Simulation summary

pristine Cu(111), surface Cu atom (bonded to 9 Cu, and to C of the adsorbate; 0.2 Å above the adsorbate-free surface's top heavy atom; one of 2 alike) beside the adsorbed product of the step Mo(CO)6 → Mo(CO)5* + CO*, coverage 1.14 per nm²
functional: r2SCAN on r2SCAN+rVV10 geometries
remark: the product may have lower forms
net Bader charge of the copper atom in the ground state: 0.06 e
Cu Bader charge (core-hole state, incl. hole charge): 0.55 e